Computed values

When Sn-doped Si₃Ge (P-4m2, 1.04% of Si sites substituted, 3.8×10²⁰ cm⁻³) (ordered alloy, periodic neutral dopants, site beside 2 Si and 2 Ge, undoped r2SCAN lattice, site symmetry mm2, no SOC) is calculated with TASK on r2SCAN geometries (remark: not checked against measurements; another form is close in energy, and other methods may prefer it), the energy of the electron valley a fraction 0.33 from Γ toward Z, referenced to the CBM, undoped host is 0.254 eV and the change on doping in the energy of the conduction valley at 0.33 of the way from Γ to Z relative to the band edge is 0.000 eV. We ran TASK on r2SCAN geometries on Te-doped Si₃Ge (P-4m2, 1.04% of Si sites substituted, 3.8×10²⁰ cm⁻³) (ordered alloy, periodic neutral dopants, site beside 2 Si and 2 Ge, undoped r2SCAN lattice, site symmetry mm2, no SOC) (remark: not checked against measurements; another form is close in energy, and other methods may prefer it) and found that its energy of the electron valley a fraction 0.33 from Γ toward Z, referenced to the CBM, undoped host is 0.254 eV and its change on doping in the energy of the conduction valley at 0.33 of the way from Γ to Z relative to the band edge is -0.054 eV.